Simulation summary

Q: What does vdW-DF2 give for BuSH adsorbed on W(110), with half a layer of O in threefold hollows (2×1) (coverage 0.88 per nm², intact) (remark: at best metastable, as a reacted form is lower in r2SCAN+rVV10)?
A: The shortest bond from adsorbate S to surface W is 2.80 angstrom.

Task: estimate the rev-vdW-DF2 result for H2S adsorbed on bare tetragonal W2N(001), of the β-Mo2N type (coverage 0.68 per nm², intact) (remark: the clean slab may have lower forms; the surface is metastable, as it has a lower form; at best metastable, as a reacted form is lower in r2SCAN+rVV10; a bond of the surface opens).
Answer: shortest bond from adsorbate S to surface W 2.54 angstrom